Simulation summary

r²SCAN run on Cd1 Pb2 S2 Se2 Sn1 (space group Pm), 3:3 superlattice finished: mean nearest-neighbour (NN) distance of selenium for a coordination number of 6 = 2.999 Å, mean nearest-neighbour (NN) distance of sulfur for a coordination number of 6 = 2.923 Å
r²SCAN run on Pb2Sn4S4TeSe (space group Cm), 2 + 2 superlattice finished: mean nearest-neighbour (NN) distance of selenium for a coordination number of 6 = 3.058 Å, mean nearest-neighbour (NN) distance of tellurium for a coordination number of 6 = 3.155 Å
HSE06 run on Ca2Sn4Se3S3 (space group P2/m), 1 + 1 superlattice finished: mean nearest-neighbour (NN) distance of selenium for a coordination number of 6 = 2.960 Å, mean nearest-neighbour (NN) distance of sulfur for a coordination number of 6 = 2.960 Å